First-principles data

SevenNet-0 (machine-learned potential) predicts that Ba3Sc2O5F2 (I4/mmm) has an E_f of -3.38 eV/atom.
GGA-PBE gives EuPdPtAs2 (P4/nmm) (-3% biaxial strain in the (001) plane) a highest spin moment of any atom of 6.493 μ_B, an E_strain of 8.002 meV per atom and a mean in-plane stress (negative in compression) of -1.486 GPa.
WC gives Sc3YGaN5 (R3m) (remark: doubtful: the gap is so narrow that the bands may be inverted) an electron band mass of 0.28 m_e.
GGA-PBE predicts that a sheet of ZrTe2 (-0.5% uniaxial strain along a shortest lattice vector) (remark: without LO-TO splitting) has a highest phonon wavenumber at q = 0 (without LO–TO splitting) of 211 1/cm.
GGA-PBEsol predicts that ZrCd2 (I4/mmm) (under biaxial strain of +3% in the (001) plane, other dimensions fixed) has a density of states N(E) averaged over approximately E_F ± 0.2 eV of 0.690 states/eV per atom, a mean magnitude of the group velocity on the Fermi surface of 4.993 10⁵ m/s and a mean in-plane stress (negative in compression) of 5.064 GPa.
LDA predicts that Cr2PBr2I (Pmm2) (ferromagnetic (110) planes stacked antiferromagnetically) has a calculated energy band gap of 0.00 eV.
PET-OMat-S (machine-learned potential) gives ruthenium(III) oxide (Ru2O3) (R-3c) a mean atomic volume of 10.7 Å³ per atom.
WC gives AuBiTe2 (P3m1) a density of states N(E) averaged over approximately E_F ± 0.2 eV of 0.292 states/eV per atom.
GGA-PBEsol predicts that WTaAg2 (Imm2) (pressure: 12 GPa) (remark: doubtful: the cells may differ in a second way, such as a distortion that only some of them made, so their differences needn't come from the stated change) has a density of states N(E) averaged over approximately E_F ± 0.2 eV of 0.803 states/eV per atom and a mean magnitude of the group velocity on the Fermi surface of 3.603 10⁵ m/s.
optB88-vdW gives PtPdGe2 (Pmn21) (pressure: 2.5 GPa) a density of states N(E) averaged over approximately E_F ± 0.2 eV of 0.273 states/eV per atom.
GGA-PBE predicts that La3GdPt4Bi4 (P-43m) (under uniaxial strain of +1.5% in the [001] direction, other dimensions fixed) has a mean nearest-neighbor separation of 2.993 Å, a shortest Gd–X distance (X in the first shell) of 2.948 Å and a maximum first-shell bond length around gadolinium of 2.948 Å.
GFN1-xTB (tight binding) predicts that ordered Si0.125Ge0.875 (P-43m) (+1.6% biaxial strain parallel to (111)) has an E_strain of 4.984 meV per atom and a mean in-plane stress (negative in compression) of 1.968 GPa.
LDA gives Be (P63/mmc) a ρ_0λ along c of 25.34 10⁻¹⁶ Ω m².
LDA gives Li6CoAs2 (P-62m) (remark: doubtful) a density of states N(E) averaged over approximately E_F ± 0.2 eV of 0.516 states/eV per atom.
PET-OMat-S (machine-learned potential) gives ordered In0.375Al0.625Sb (Cm) a Hill shear modulus of 23.46 GPa and an E_VRH of 59.71 GPa.
PBE0@PBE gives cubic zinc sulfide (under uniaxial strain of +0.8% in the [001] direction) a calculated energy band gap of 3.88 eV. As measured, unstrained ZnS (sphalerite, F-43m) has a band gap of 3.6 eV.
BLYP gives ScGaAl2N4 (Pm) an electron band mass of 0.32 m_e.
PBE+U predicts that tetragonal PbTiO3 (P4mm) has a calculated smallest valence-to-conduction band gap at the same k-point of 2.896 eV.
HSE06@PBE predicts that SnSi5C6 (P3m1) has a calculated smallest valence-to-conduction band gap at the same k-point of 3.563 eV.
PET-OMat-S (machine-learned potential) predicts that MnFePtCo (P4mm) (-1.2% biaxial strain in the (100) plane) has a mean atomic volume of 13.1 Å³ per atom.
revPBE+D3(BJ) predicts that Li3Ge (Fm-3m) has a C44 of 56.25 GPa and a Poisson's ratio from the Hill-averaged bulk and shear moduli of 0.194.
HSEsol predicts that a sheet of PtZrSnSe6 (on the lattice of HfZrSnSe6) has an ionisation energy of 6.36 eV.
GFN1-xTB (tight binding) gives ordered GaP0.4As0.6 (R3m) a mean atomic volume of 23.3 Å³ per atom.
GGA-PBEsol gives tricadmium silicate (Cd3SiO5) (P4/nmm) a calculated energy band gap of 0.96 eV.